With r2SCAN+rVV10, we obtain for Y4SnSb2Se (space group P2/m) an elastic stiffness constant C46 of 18.4 GPa.
Calculations on C12H11N3O5 (space group P21) with r2SCAN+rVV10 yield an electron effective mass along [010] of 13 m₀ and an electron mass 2° off the a-axis of 14 m₀.
Calculations on Ca2ZrO4 (space group Pbam) with r2SCAN yield a K0 of 134 GPa.
Calculations on La2Co2In (space group Immm) with r2SCAN yield a La-site Vzz of 10.9 ×10²¹ V/m², an asymmetry parameter of the electric field gradient at La of 0.95, an absolute value of the nuclear quadrupole coupling constant of lanthanum of 54.2 MHz, a highest pure quadrupole resonance frequency of lanthanum of 10.5 MHz, a Co-site Vzz of 2.26 ×10²¹ V/m² and an asymmetry parameter of the electric field gradient at Co of 0.26.
With r2SCAN+rVV10 shifted to the HSE06 gap, we obtain for C16H12Cl4N2 (space group No. 14) a refractive index extrapolated to infinite wavelength of 1.93, a high-frequency dielectric constant ε∞ of 3.71, a RI at 589 nm of 2.07, a birefringence Δn at long wavelengths of 0.417, a birefringence Δn at 589 nm of 0.575 and an Abbe number Vd of 6.3.
Calculations on K4Ce3S8 (space group No. 166) with r2SCAN+rVV10 yield a cell volume per atom of 31 Å³ per atom.
Calculations on Y8ZnGe3Te4 (space group No. 166) with r2SCAN+rVV10 yield a nearest-neighbour Y–Ge distance of 2.88 Å, a nearest-neighbour Y–Zn distance of 2.95 Å and a nearest-neighbour Y–Te distance of 3.08 Å.
With r2SCAN, we obtain for InThNS2 (space group No. 129) a mn* parallel to the (001) plane of 0.78 m₀ and an effective mass of electrons along the crystallographic c axis of 1.4 m₀.